LAK ΔSCF on r²SCAN geometries gives the nearest metal to an H on metal at interstitial H (charge -1) in InGaZnO4 in the amorphous phase (remark: not checked against measurements; a learned potential made the glass; some sites aren't minima in HSE06; some sites include a lasting rearrangement of the glass; most sites probably have a lower form) a 1σ spread of the Ga 2p core-level binding-energy shift over 17 sites where that atom is Ga of 0.25 eV.